Within r2SCAN meta-GGA, Pd2Ge (space group P63/mmc) (at 6 GPa) is found to have a density of electronic states g(E) within roughly 0.2 eV on either side of the Fermi level of 0.467 states/eV per atom.